Simulation summary

Q: What does r2SCAN give for O8ScSe2Tl (P-3m1, #164)?
A: The density is 4.30 g/cm³, the energy above competing phases is 4 meV/atom and the cohesive energy is 4.26 eV/atom.